First-principles data

| compound | method | remark | bond cleavage energy at 0 K [eV] |
|---|---|---|---|
| removal of one oxygen atom from an isolated SeO$_2$ molecule to leave SeO | CCSD(T)//ωB97X-D3(BJ) | not checked against measurements | 4.22 |